Calculated properties

- pristine Ru(0001) slab, band of the rock of CH3 bonded to C (the 3rd highest in wavenumber of 4 such; 2 modes per cell) at the reacting site after the step ZnEt2 → ZnEt* + Et*, 1.0 nm² cell: rev-vdW-DF2 (remark: not checked against measurements; the product may have lower forms) I_IR per cell (E ⊥ surface) 0.0 km/mol
- GaN, (P(N)–Li(Ga)) defect complex, charge -1, spin 1/2, about C3v symmetry, nucleus: Ga with 4 N at 1.94 to 1.95 Å, 4.72 Å from the atom with the most spin, mean of 6 alike: DD-PBE0 on HSE06 geometries (remark: the isotropic part lacks core polarization) gallium-69 contact hyperfine constant -4.05 MHz, ⁶⁹Ga anisotropic hyperfine parameter b (A∥ = a + 2b) 0.67 MHz
- zinc-blende SiGe, (O(i)–P(Ge)) defect complex, an ordered alloy, charge -1, C2v symmetry, local vibrational mode: the 7th highest of 8, in a phonon gap: r²SCAN (remark: its lab check passed, but had no case like this) harmonic vibrational frequency 270 cm⁻¹, harmonic wavenumber after ¹⁶O → ¹⁸O isotopic substitution of the defect's oxygen 269 cm⁻¹
- a parallel bilayer of CdI2-type ZnCl2 sliding from AbC AbC to AbC BcA stacking, sites lettered from the bottom, anions in capitals: DFT-LDA (remark: not checked against measurements; the LDA lacks long-range dispersion) AbC AbC stacking interlayer binding energy 6.94 meV/Å^2
- In3AlAs4 (space group No. 215), Pt(In), an ordered alloy: r2SCAN+rVV10 with HSE06 band edges lower limit of the stable charge states -1 e
- the reaction SiCl3N(CH3)2* → SiCl2N(CH3)2* + Cl* on Si-terminated HfSi(210) (axes b < c < a): optB88-vdW//rev-vdW-DF2 (remark: not checked against measurements) ΔE of reaction with adsorbates at infinite separation -2.01 eV
- first TS of the aqueous InCl2(H2O)-OIn(OH)2(H2O) + HF reaction (In-O bond breaking, cluster model of In2O3), 3 further explicit waters, etchant at 1 mol/L, a path on which the metal first binds the new group; at this point: In-F forms: ωB97M-V/SMD//B3LYP-D4 Wiberg bond index of the In–O bond to the leaving group 0.37, intrinsic atomic orbital partial charge on the central indium atom 1.32 e, leaving-oxygen IAO charge -0.89 e, WBI of the forming In–F bond 0.12
- indium zinc oxide (amorphous, 1 In per 5 Zn), Zn atom (bonded to 4 O; 2.73 Å from the defect) at interstitial H (charge -1; as a hydroxyl; nearest metals Zn at 2.4 Å, Zn at 2.4 Å, Zn at 2.4 Å, Zn at 2.6 Å and Zn at 2.7 Å): r²SCAN (remark: such values missed their lab check; a learned potential made the glass; metals trap two of the electrons, and in HSE06 such forms are almost never as stable as charge +1; includes a lasting rearrangement of the glass) ⁶⁷Zn NMR quadrupolar coupling parameter C_Q -11.9 MHz, quadrupolar asymmetry 0.84
- reaction RhCl3* + Si* → RhCl2* + SiCl* on Si-terminated MnP-type RhSi(011) (axes b < a < c) precovered with 12.6 Si per nm², 1.58 nm² cell: harmonic transition-state theory on r2SCAN+rVV10//rev-vdW-DF2 (remark: the same calculation in rev-vdW-DF2 missed its lab check on clean surfaces' barriers; the surface itself rearranges; the layer rearranges into a higher form than its reference, and a lower one may exist; it may split as it lands; the barrier may be too high, as the path starts above the reactants' lowest state; the search may have missed a lower arrangement of the layer; may be too fast, as any rise to the separated fragments isn't counted; further bonds break past the saddle) 200 °C forward rate constant per site at unit coverages, log10(k/s⁻¹) -12.6, 300 °C forward rate constant per site at unit coverages, log10(k/s⁻¹) -8.1, 400 °C forward rate constant per site at unit coverages, log10(k/s⁻¹) -5.0
- HfZrO4 (space group No. 7), (Si(Hf)–C(O)) defect complex, polar orthorhombic phase, Hf and Zr in alternate (001) planes, charge -1, spin 1/2, on the O site with 2 Hf and 2 Zr at a mean 2.19 Å, about C1 symmetry, nucleus: Si with 3 O at 1.67 to 1.74 Å and 1 C at 1.87 Å, part of the defect, 1.87 Å from the atom with the most spin: DD-PBE0 on HSE06 geometries (remark: this charge is never the stable one) Voronoi spin population of the atom 0.001 electrons
- elementary step Co(CH2CHCH2)(CO)3* → Co(CO)3* + CH2CHCH2* on CoSi(100) (Co/Si termination) precovered with 2.6 CH2CHCH2 per nm², 1.56 nm² cell: RPBE//rev-vdW-DF2 (remark: the reactant is unbound in this method, so this means little) forward barrier E_a,fwd, referenced to the adsorbed reactant 1.02 eV
- amorphous In-Zn oxide (In:Zn = 2:1), Zn atom (bonded to 4 O; 3.94 Å from the defect) at an O vacancy holding one H (charge +1; as H on metal; the missing O was bonded to 2 In and 1 Zn; nearest metals Zn at 1.8 Å, In at 2.1 Å, In at 2.6 Å, In at 3.7 Å and Zn at 3.8 Å): LAK on r2SCAN geometries (remark: such values missed their lab check; a learned potential made the glass; includes a lasting rearrangement of the glass) ⁶⁷Zn NMR quadrupolar coupling parameter C_Q 34.0 MHz
- non-crystalline CaMgSi2O6, reaction Ca-O + H2 → Ca-H + H-O of one molecule with one Ca-O bond, mean over 3 typical bonds: PBE0-D3(BJ) on r2SCAN+rVV10 geometries (remark: the same calculation in r2SCAN+rVV10 missed its lab check on reaction energies; a learned potential made the glass; the search is unsure in glasses with a metal; many such bonds gave no path; at some sites the attacked bond doesn't fully break; at some sites it includes a lasting rearrangement of the glass) reaction energy ΔE referenced to the isolated molecule and the bare glass, negative if favorable 2.04 eV
- monoclinic HfO2, (W(Hf)–S(O)) defect complex, charge +1, spin 1/2, on the O site with 4 Hf at a mean 2.20 Å, about C1 symmetry, nucleus: O with 1 W at 1.86 Å and 2 Hf at 2.12 to 2.21 Å, 1.86 Å from the atom with the most spin: HSE isotropic ¹⁷O HFCC 2.56 MHz, axial component of the ¹⁷O hyperfine tensor, (A∥ − A_iso)/2 -7.38 MHz, ¹⁷O quadrupole coupling constant 2.48 MHz, η_EFG 0.65, Voronoi spin population of the atom 0.040 electrons, atomic p spin population ρ_p (PAW sphere) 0.010 electrons
- amorphous phase of In-Ga-Zn-O with 5:1:6 cation stoichiometry, Zn atom (bonded to 4 O at 1.93 to 1.99 Å), defect-free, quenched sample 7: r2SCAN with semicore states (remark: such values missed their lab check; a learned potential made the glass) ⁶⁷Zn NMR quadrupolar coupling parameter C_Q -19.8 MHz
- acid–base equilibrium [Ce(H3SiO4)(H2O)7]³⁺ ⇌ H⁺ + [Ce(H3SiO4)(OH)(H2O)6]²⁺ in aqueous medium, ligand, in any protonation state: silicate: PBE0-D3(BJ)/SMD//B3LYP-D4 with no outer waters and a literature proton hydration energy (remark: the same calculation in ωB97M-V/SMD missed its lab check; the method's mean absolute error on like measurements is 4.1 log units) pK_a at 25 °C -1.6